Task: estimate the PBEsol (partly with r²SCAN force constants) + T-matrix and Boltzmann transport result for a substitutional Al impurity at the In site in GaInZnO4 (R3m) (ordered structure, neutral defects, concentration 1 × 10²⁰ cm⁻³, directionally averaged) (remark: the same calculation in r2SCAN missed its lab check; the real, disordered material conducts heat much less well).
Answer: κ_lat at room temperature with boundary scattering (L = 20 nm) 5.09 W/m-K, κ_lat at room temperature with boundary scattering (L = 100 nm) 8.96 W/m-K and κ_lat at room temperature with boundary scattering (L = 1000 nm) 15.2 W/m-K

Task: estimate the transition-state theory on RPBE with PBEsol's prefactor result for a single Rh adatom on Rh(111) with Zr in a quarter of its top layer (remark: not checked against measurements; the added element's arrangement is assumed).
Answer: rate constant k_hop(25 °C) per path, easiest direction 3.8e+07 s⁻¹, rate constant k_hop(100 °C) per path, easiest direction 3.4e+08 s⁻¹, rate constant k_hop(250 °C) per path, easiest direction 4.1e+09 s⁻¹ and rate constant k_hop(400 °C) per path, easiest direction 1.6e+10 s⁻¹

Q: What does r²SCAN+rVV10 give for an M-phase (P21/c) HfO2 (011) film with 8 layers of metal ions and vacuum on both sides (O-to-N exchange at 3:2, 1× per face per 37 Å² cell) (remark: not checked against measurements; the k-mesh can miss a band edge)?
A: The average ionization potential of the two surfaces is 5.29 eV, the electron affinity averaged over both surfaces is 1.75 eV and the computed band gap (counting any surface states) is 3.53 eV.

Q: What does DFT-r2SCAN give for a Ga atom (bonded to 4 O at 1.83 to 1.89 Å) (the lower in coupling of 2 such) in amorphous InGaZnO_x (In/Ga/Zn molar ratio 3/1/2) (defect-free quenched configuration #5) (remark: such values missed their lab check; a learned potential made the glass)?
A: The gallium-71 quadrupolar coupling C_Q is 15.2 MHz and the asymmetry ηQ of the quadrupole coupling tensor is 0.65.

Task: estimate the r²SCAN with semicore states result for an O atom (bonded to 1 Ga and 2 Zn at 1.79 to 1.94 Å) (the lower in coupling of 2 such) in amorphous In-Ga-Zn oxide (In:Ga:Zn = 3:1:1) (defect-free, quenched sample 4) (remark: such values missed their lab check; a learned potential made the glass).
Answer: C_Q(¹⁷O) 4.50 MHz

Q: What does ωB97M-V//ωB97X-D3(BJ) give for dissociative electron attachment to gas-phase RuOF yielding O⁻ and RuF (remark: not checked against measurements; unsure, as CCSD(T) disagrees; a ground state's spin is unsure)?
A: The thermochemical onset at 0 K is 3.43 eV.

Q: What does rev-vdW-DF2 give for the reaction NH3* → NH2* + H* on Co/Si-terminated CoSi2(110) (remark: not checked against measurements)?
A: The reaction energy with each species adsorbed separately is -0.27 eV.

Q: What does ωB97M-V//ωB97X-D3(BJ) give for the gas-phase abstraction WH2Cp2 + NH2 → WHCp2 + NH3?
A: The transmission coefficient κ (Eckart tunneling, highest TS, 100 °C) is 1, the transmission coefficient κ (Eckart tunneling, highest TS, 200 °C) is 1, the transmission coefficient κ (Eckart tunneling, highest TS, 300 °C) is 1 and the transmission coefficient κ (Eckart tunneling, highest TS, 400 °C) is 1.